crystal; symmetry; case; method; remark; E_vac − E_CBM [eV]; measured
ZrTaO4; P21/c, No. 14; (001)-oriented surface, 10.5 Å film; r2SCAN; -; 3.62; -
CsAgS3; C2/c; (110) surface, 10.3 Å film; PBEsol+D3; doubtful: a label or description may not fit the structure that was computed; 3.23; -
Tl2ZnF4; I4/mmm; (001) surface, 20.7 Å film; LDA; -; 2.78; -
silicon diarsenide; -; neutral silicon vacancy (site 2 of 2) in a sheet, 48-atom cell; LDA; -; 4.93; -
RbKAg2Te2; P-3m1, No. 164; (11-20)-oriented surface, 9.5 Å film; PBEsol; -; 2.85; -
Ba2Cu2Cd2S5; C2/m, No. 12; (100)-oriented surface, 13.2 Å film; HISS+SOC; -; 2.05; -
NaLiTe; P4/nmm; (100) surface, 9.0 Å film; rMS-RPBEl; -; 1.91; -
La2OSe2; Cmc21; (110) surface, 12.0 Å film; r2SCAN; -; 3.25; -
GaAs; P42/mnm; (100) surface, 6.9 Å film; HSE06; -; 4.00; GaAs (F-43m): electron affinity 4 eV (single crystal, (100) face, photoemission yield spectroscopy)
Zn3SSeTe; Imm2, No. 44; (100)-oriented surface, 6.1 Å film; r2SCAN; -; 3.53; -
RaAgSF; P4/nmm, No. 129; (100)-oriented surface, 8.6 Å film; r2SCAN; -; 2.22; -
Cu2SiS2Se; Imm2, No. 44; (010)-oriented surface, 22.0 Å film; PBEsol+D3(BJ); -; 4.24; -